| Formula | Symmetry | Case | Method | Remark | Result |
|---|---|---|---|---|---|
| BaFe<sub>2</sub>PAs | I4mm | +1.5% uniaxial strain along [100] | r²SCAN | - | DOS within ~0.2 eV of E<sub>F</sub> 0.548 states/eV per atom; E<sub>strain</sub> 1.933 meV/atom; uniaxial stress (+ tensile, − compressive) 2.207 GPa |
| L10 AuCu | P4/mmm | -2.4% uniaxial strain along [001] | GGA-PBEsol | - | DOS within ~0.2 eV of E<sub>F</sub> 0.300 states/eV per atom |
| Y2Ni2Ga | Immm | +1.5% biaxial strain in the (001) plane, other dimensions held | HSE | - | DOS within ~0.2 eV of E<sub>F</sub> 0.458 states/eV per atom; E<sub>strain</sub> 5.770 meV/atom; direction-averaged in-plane stress σ<sub>ip</sub> (positive for tension) 3.224 GPa |
| NiAs-type PtSn | - | -0.8% biaxial strain in the (11-20) plane | mBEEF | - | DOS within ~0.2 eV of E<sub>F</sub> 0.334 states/eV per atom; Fermi-surface average of v<sub>F</sub> 10.60 10⁵ m/s; E<sub>strain</sub> 1.188 meV/atom; direction-averaged in-plane stress σ<sub>ip</sub> (positive for tension) -1.550 GPa |
| PbSn | Pmma | - | r²SCAN | - | DOS within ~0.2 eV of E<sub>F</sub> 0.164 states/eV per atom; Fermi-surface average of v<sub>F</sub> 6.617 10⁵ m/s |
| TaAu<sub>3</sub>Zn<sub>2</sub> | P4/mmm | on the lattice of TaCu3Zn2 | WC | - | DOS within ~0.2 eV of E<sub>F</sub> 0.335 states/eV per atom |
| Mn<sub>2</sub>CoGe | F-43m | - | HSE | - | DOS within ~0.2 eV of E<sub>F</sub> 0.164 states/eV per atom; spin polarization near the Fermi level 65.71 %; highest spin moment of any atom 3.984 Bohr magnetons |
| TaPd2Cu | I4/mmm | - | r²SCAN | - | DOS within ~0.2 eV of E<sub>F</sub> 0.490 states/eV per atom; Fermi-surface average of v<sub>F</sub> 2.735 10⁵ m/s; direction-averaged Drude plasma frequency 2.910 eV; bare in-plane plasma frequency ω<sub>p</sub>,ab 3.132 eV; ρ<sub>0λ</sub> averaged over transport directions 23.29 10⁻¹⁶ Ω m²; ab-plane ρ × λ 22.39 10⁻¹⁶ Ω m² |
| SnPbGe<sub>2</sub> | Pmc2<sub>1</sub> | +1.6% biaxial strain in the (001) plane | HSE | - | DOS within ~0.2 eV of E<sub>F</sub> 0.040 states/eV per atom; E<sub>strain</sub> 5.345 meV/atom; direction-averaged in-plane stress σ<sub>ip</sub> (positive for tension) 1.761 GPa |
| YScC | P2/m | - | HSE | - | DOS within ~0.2 eV of E<sub>F</sub> 0.451 states/eV per atom; Voigt–Reuss–Hill shear modulus 41.33 GPa; Young's modulus E in the Hill approximation 105.2 GPa; ν (Hill average) 0.273; longitudinal sound velocity v<sub>l</sub> (polycrystalline) 5.773 km s⁻¹; polycrystalline transverse sound velocity 3.225 km s⁻¹ |
| NaO8 | F222 | - | HSE | doubtful: it relaxed to a cell whose proportions differ from the given one's by over 8% | DOS within ~0.2 eV of E<sub>F</sub> 0.261 states/eV per atom |
| TiCuGe | P4/nmm | - | r2SCAN+SOC | - | DOS within ~0.2 eV of E<sub>F</sub> 0.452 states/eV per atom |
| Ta<sub>3</sub>Cr | P4/mmm | -2% biaxial strain in the (100) plane | GGA-PBEsol | - | DOS within ~0.2 eV of E<sub>F</sub> 1.148 states/eV per atom; Fermi-surface average of v<sub>F</sub> 4.765 10⁵ m/s; E<sub>strain</sub> 10.91 meV/atom; direction-averaged in-plane stress σ<sub>ip</sub> (positive for tension) -5.691 GPa |
| BaCu<sub>4</sub>As<sub>2</sub> | Cmmm | -1.2% biaxial strain in the (100) plane | HSE12s+SOC | - | DOS within ~0.2 eV of E<sub>F</sub> 0.286 states/eV per atom; direction-averaged in-plane stress σ<sub>ip</sub> (positive for tension) -1.676 GPa |
| La<sub>4</sub>N<sub>3</sub> | Pm-3m | on the lattice of Y4N3 | HSE | - | DOS within ~0.2 eV of E<sub>F</sub> 0.289 states/eV per atom |
| CdSc3O | Pm-3m | - | BLYP | - | DOS within ~0.2 eV of E<sub>F</sub> 0.503 states/eV per atom; Voigt–Reuss–Hill shear modulus 62.38 GPa; Young's modulus E in the Hill approximation 152.3 GPa; elastic stiffness coefficient c<sub>11</sub> 167.6 GPa; elastic stiffness coefficient c<sub>12</sub> 52.45 GPa; elastic stiffness coefficient c<sub>44</sub> 65.82 GPa |
| Ru<sub>4</sub>Zn<sub>2</sub>GaGe | P4/mmm | - | GGA-PBEsol | - | DOS within ~0.2 eV of E<sub>F</sub> 1.068 states/eV per atom; Voigt–Reuss–Hill shear modulus 97.62 GPa; Young's modulus E in the Hill approximation 256.1 GPa; elastic stiffness coefficient c<sub>11</sub> 381.3 GPa; elastic stiffness coefficient c<sub>12</sub> 115.9 GPa; elastic stiffness coefficient c<sub>13</sub> 184.8 GPa |
| CuNiZn<sub>2</sub> | P4/mmm | - | PBEsol+SOC | - | DOS within ~0.2 eV of E<sub>F</sub> 0.403 states/eV per atom |
| V<sub>6</sub>AlZn | Amm2 | - | HSE | - | DOS within ~0.2 eV of E<sub>F</sub> 0.624 states/eV per atom |
| WCu<sub>5</sub> | P-62m | - | r²SCAN | - | DOS within ~0.2 eV of E<sub>F</sub> 0.380 states/eV per atom; direction-averaged Drude plasma frequency 3.102 eV; bare in-plane plasma frequency ω<sub>p</sub>,ab 3.076 eV; ρ<sub>0λ</sub> averaged over transport directions 19.51 10⁻¹⁶ Ω m²; ab-plane ρ × λ 21.80 10⁻¹⁶ Ω m²; ρ<sub>0λ</sub> along c 16.12 10⁻¹⁶ Ω m² |
| MgZrIrNi | F-43m | - | GGA-PBEsol | - | DOS within ~0.2 eV of E<sub>F</sub> 0.598 states/eV per atom; Fermi-surface average of v<sub>F</sub> 4.898 10⁵ m/s |
| WTaCu<sub>2</sub> | P-6m2 | - | GGA-PBEsol | - | DOS within ~0.2 eV of E<sub>F</sub> 0.684 states/eV per atom; Fermi-surface average of v<sub>F</sub> 4.581 10⁵ m/s; direction-averaged Drude plasma frequency 5.801 eV; bare in-plane plasma frequency ω<sub>p</sub>,ab 6.323 eV; c-axis Drude plasma frequency 4.580 eV; ρ<sub>0λ</sub> averaged over transport directions 7.849 10⁻¹⁶ Ω m² |
| AgCu<sub>5</sub> | P4/mmm | +0.75% uniaxial strain along [110] | DFT-LDA | - | DOS within ~0.2 eV of E<sub>F</sub> 0.289 states/eV per atom; E<sub>strain</sub> 0.228 meV/atom; uniaxial stress (+ tensile, − compressive) 0.829 GPa |
| Mo3Cu | Cmmm | - | r²SCAN | - | DOS within ~0.2 eV of E<sub>F</sub> 0.572 states/eV per atom; Fermi-surface average of v<sub>F</sub> 6.224 10⁵ m/s; direction-averaged Drude plasma frequency 6.765 eV; ρ<sub>0λ</sub> averaged over transport directions 7.861 10⁻¹⁶ Ω m² |
| Hf<sub>3</sub>Cu | P4/mmm | - | r²SCAN | - | DOS within ~0.2 eV of E<sub>F</sub> 0.773 states/eV per atom; Fermi-surface average of v<sub>F</sub> 2.686 10⁵ m/s; direction-averaged Drude plasma frequency 2.900 eV; bare in-plane plasma frequency ω<sub>p</sub>,ab 3.184 eV; c-axis Drude plasma frequency 2.228 eV; ρ<sub>0λ</sub> averaged over transport directions 21.03 10⁻¹⁶ Ω m² |
| YZrAs<sub>2</sub> | R-3m | - | r2SCAN+SOC | - | DOS within ~0.2 eV of E<sub>F</sub> 0.416 states/eV per atom; Fermi-surface average of v<sub>F</sub> 5.930 10⁵ m/s |
| ScZrS | P4/nmm | - | DFT-LDA | doubtful: the cell may not be fully relaxed | DOS within ~0.2 eV of E<sub>F</sub> 0.725 states/eV per atom |
| SrYCd4 | I-4m2 | - | r2SCAN+SOC | - | DOS within ~0.2 eV of E<sub>F</sub> 0.718 states/eV per atom |
| ZrMo<sub>3</sub>C<sub>4</sub> | I4/mmm | - | GGA-PBEsol | - | DOS within ~0.2 eV of E<sub>F</sub> 0.544 states/eV per atom; Voigt–Reuss–Hill shear modulus 152.5 GPa; Young's modulus E in the Hill approximation 395.3 GPa; elastic stiffness coefficient c<sub>11</sub> 658.4 GPa; elastic stiffness coefficient c<sub>12</sub> 155.3 GPa; elastic stiffness coefficient c<sub>13</sub> 147.8 GPa |
| YRh4CuGa2 | P4/mmm | - | AM05 | - | DOS within ~0.2 eV of E<sub>F</sub> 0.478 states/eV per atom |
| LaAuGe | P-6m2 | - | HSE | - | DOS within ~0.2 eV of E<sub>F</sub> 0.464 states/eV per atom; Fermi-surface average of v<sub>F</sub> 3.573 10⁵ m/s |
| TiMoCAs | P-6m2 | on the lattice of TiNbCAs | r²SCAN | - | DOS within ~0.2 eV of E<sub>F</sub> 0.430 states/eV per atom |